Simulation summary

Q: What does DD-RSH-CAM give for a rhenium-on-aluminum substitution in aluminum nitride?
A: The zero phonon line (electron capture at charge +2) is 3.50 eV, the relaxation energy (electron capture at charge +2) is 0.77 eV, the mean phonon energy (electron capture at charge +2) is 90 meV, the lower bound on the Huang Rhys factor (electron capture at charge +2) is 8.5, the classical barrier to nonradiative capture (electron capture at charge +2) is 2.44 eV and the emission peak if radiative (electron capture at charge +2) is 2.74 eV.

Q: What does r2SCAN + a Boltzmann size-effect model give for CrB-type calcium monosilicide (space group Cmcm) (single-crystalline, (111) top surface, in-plane current with I ⟂ [1-10], specularity parameter p = 0 at all surfaces) (remark: not checked against measurements; its bulk resistivity comes from a calculation that missed its lab check)?
A: The square-wire resistivity at 295 K (5 nm wide) is 92.1 μΩ cm, the square-wire resistivity at 295 K (10 nm wide) is 63.1 μΩ cm and the square-wire resistivity at 295 K (20 nm wide) is 48.2 μΩ cm.

Q: What does PBEsol ΔSCF on r2SCAN geometries give for a complex of an arsenic substitutional and a boron substitutional in diamond (carbon) (charge 0, atom: C with 3 C at 1.51 to 1.54 Å and 1 B at 1.55 Å, 1.5 Å from the defect) (remark: such values missed their lab check)?
A: The core-level C 1s binding-energy shift (relative to the perfect crystal) is -1.11 eV.

Task: estimate the r2SCAN+rVV10//rev-vdW-DF2 result for the reaction Rh(Me-amd)(CO)2(g) + 6 N2O(g) → Rh(s) + 4 CO2(g) + 2 HCN(g) + 7/2 H2(g) + 6 N2(g) (Me-amd: N,N'-dimethylacetamidinate) (remark: this method missed its lab check, putting depositions too far uphill).
Answer: electronic reaction energy -11.29 eV, reaction free energy with each gas at 1 bar (200 °C) -17.80 eV, reaction free energy with each gas at 1 bar (300 °C) -18.93 eV and reaction free energy with each gas at 1 bar (400 °C) -20.07 eV

Task: estimate the ωB97M-V//ωB97X-D3(BJ) result for the gas-phase dissociative ionization e⁻ + MoCpMe → MoMe + Cp⁺ + 2 e⁻ (remark: not checked against measurements).
Answer: thermochemical threshold energy at 0 K 11.65 eV

Task: estimate the HSE06 on r2SCAN geometries result for an O atom (bonded to 3 In; to 4 In without the defect; 2.37 Å from the defect) at an O vacancy holding one H (charge +1; as H on metal; the missing O was bonded to 2 In and 1 Zn; nearest metals In at 1.9 Å, Zn at 2.3 Å, In at 2.6 Å, Ga at 2.9 Å and Ga at 3.3 Å) in amorphous mixed oxide of indium, gallium and zinc in the atomic proportions 3:2:1 (remark: such values missed their lab check; a learned potential made the glass; includes a lasting rearrangement of the glass).
Answer: quadrupole coupling C_Q of ¹⁷O 4.68 MHz

Task: estimate the scalar-relativistic LDA result for the gold–mercury neutral-atom pair in isolation (lowest electronic state found, relative to the separated-atom limit) (remark: not checked against measurements).
Answer: interaction energy (1.6 Å apart) 27.31 eV, interaction energy (1.8 Å apart) 10.09 eV, interaction energy (2 Å apart) 2.840 eV, interaction energy (2.2 Å apart) -0.001 eV, interaction energy (2.4 Å apart) -0.939 eV and interaction energy (2.6 Å apart) -1.098 eV

Q: What does DFT-PBEsol give for Co-doped polar orthorhombic Hf0.5Zr0.5O2 (Pca2₁) with Co on 6.25% of cation sites and charge-compensating vacancies on 3.12% of O sites (zero stress, single Hf15Zr15Co2O62 SQS, homogeneous polarization switching via Pbcm, O ions crossing the cation planes) (remark: not checked against measurements)?
A: The switching barrier is 155.6 meV per formula unit and the energy of the reversed state relative to the start, with the dopants left in place is 19.7 meV per formula unit.

Q: What does rev-vdW-DF2 give for the ALD surface step MoO2Br2* + B* → MoO2Br* + BBr* on Mo(110) with 23.2 nm⁻² of preadsorbed B (simulation cell of 1.12 nm² in the surface plane) (remark: this method missed its lab check on clean surfaces' barriers; only an estimate, as no saddle converged; it binds differently on the clean surface; the top lies below the separated reactants or products)?
A: The energy of the transition state less that on the clean surface, both relative to the gas is 2.94 eV.

Task: estimate the HSE06 ΔSCF result for an O atom (bonded to 2 Si at 1.57 to 1.80 Å with an angle of 144°; 3.6 Å from the defect's centre; 3.1 Å into the amorphous SiO2 from the interface) at an O dangling bond (backed by one Si) (charge -1; 4.0 Å into the amorphous SiO2 from the interface) in a stack of SiO2-on-silicon system with (001) substrate orientation (remark: atoms' shifts narrowly missed their lab check; one small model of the interface).
Answer: core-level O 1s binding-energy shift (relative to the same atom without the defect) -2.49 eV

Task: estimate the optB88-vdW//rev-vdW-DF2 result for the reaction 2 Co(Me-amd)2(g) + 11 AlH3(N(CH3)3)(g) → Co2Al9(s) + 2 AlH2(Me-amd)(g) + 11 N(CH3)3(g) + 2 CH3CN(g) + 2 HCN(g) + 31/2 H2(g) + 2 CH4(g) (Me-amd: N,N'-dimethylacetamidinate) (remark: this method missed its lab check, putting depositions too far uphill).
Answer: electronic reaction energy -1.65 eV, reaction free energy with each gas at 1 bar (200 °C) -15.71 eV, reaction free energy with each gas at 1 bar (300 °C) -18.35 eV and reaction free energy with each gas at 1 bar (400 °C) -21.01 eV

Q: What does DFT-r2SCAN give for ruthenium diboride (space group Pmmn) (r²SCAN geometry, a < c < b setting)?
A: The mean Fermi velocity is 5.34 ×10⁵ m/s.

Q: What does r2SCAN+rVV10 give for lone bismuth adatom on suspended monolayer 1H-WS2 with one W and three of its coordinating S atoms missing, cut from the upper surface (relaxed adsorption configuration, approached from below) (remark: this method missed its lab check)?
A: The height above the sheet's mid-plane is -2.29 Å.

Task: estimate the DFT-r2SCAN result for Si (space group Fd-3m) (in tension along [211], other stresses relaxed) (remark: this method missed its lab check).
Answer: ideal tensile strength (first peak of the true stress) 22.1 GPa and ratio of the ideal strength to the Young's modulus 0.127

Task: estimate the r2SCAN+rVV10 result for Mg-substituted wurtzite ZnO (16.7% cation-site substitution) ((0001) film, -2% biaxial strain, one Zn40Mg8O48 SQS).
Answer: mean Bader charge of Zn 1.28 e, mean Bader charge of Mg 1.73 e and mean Bader charge of O -1.36 e

Task: estimate the rev-vdW-DF2//r2SCAN+rVV10 result for the reaction [C5H9O2]* + Hf(NMe2)4 → NMe2* + [C5H9O2]Hf(NMe2)3 (Hf(NMe2)4 = tetrakis(dimethylamido)hafnium) at a full inhibitor layer of pivalic acid (bound by tBuCOOH + OH* → C5H9O2* + H2O; 2.8 per nm²) on a-SiO2 with a surface OH coverage of 4.1 per nm² (lateral cell area: 1.45 nm²) (remark: not checked against measurements; one patch of a glass that a learned potential made; the slab has a lower form).
Answer: reaction energy (from the separated reactants to the adsorbed products) -1.22 eV and reaction energy (from the separated reactants to the separated products) -0.23 eV